Simulation summary

Ir_2 on Si(100)-(2×1) fully terminated by Cl at one Cl per dimer atom, lowest form found, including any reaction with the surface
functional: HSE06+D3(BJ)//r²SCAN+rVV10
remark: the same calculation in r2SCAN+rVV10 missed its lab check; may include a change of the surface itself; an atom lies within the surface; it reacts with the surface, and a lower structure may well be missing; the program warned about an electronic state
E_bind per atom, free-atom reference (positive = stable): 5.91 eV